{"formula": "Kr (krypton)", "sg": "R-3m", "xc": "HSE06+D3", "volume [Å³ per atom]": 55.8}
{"formula": "CuGaSe3Zn", "sg": "Cm", "xc": "MACE-MPA-0 (machine-learned potential)", "volume [Å³ per atom]": 23.1}
{"formula": "Ba3Ge2Si2", "sg": "Immm", "case": "+0.75% biaxial strain in the (001) plane", "xc": "r2SCAN", "volume [Å³ per atom]": 29.7}
{"formula": "Cu4Hg2SnGeS8", "sg": "Amm2", "xc": "PBEsol", "volume [Å³ per atom]": 20.2}